First-principles data

Calculations on an O vacancy in amorphous In-W oxide (In:W = 5:1) (mean over sites) with DD-PBE0 (remark: a learned potential made the glass; leaves out levels buried in the valence band, so may be too shallow) yield a filled Kohn-Sham defect level relative to the conduction band minimum (charge 0) of -2.30 eV.